| compound | space group | system | theory | result |
|---|---|---|---|---|
| AgBC4N4 | P-43m | -3% uniaxial strain along [001] | HISS | calculated E_gap 6.63 eV |
| LuSc2Co3C6 | C2 | - | HSE06 | mean density of states in a window of roughly ±0.4 eV centred on E_F 0.207 states/eV per atom; highest phonon frequency at q = 0 for the cell used in the calculation 1420 1/cm |
| Hf3Zn2In | P4/mmm | - | OFR2 | cell volume per atom 18.5 A^3/atom |
| Sc2PSb | P4/mmm | - | HSE06 | calculated E_gap 0.00 eV |